Simulation summary

| crystal | space group | functional | average distance from Co to its 4 nearest neighbors [Å] |
|---|---|---|---|
| Sc$_{2}$Co$_{3}$Ir$_{3}$B$_{4}$ | No. 65 | r²SCAN | 2.112 |
| Ca2FeCo3Si4 | C222 | r²SCAN | 2.250 |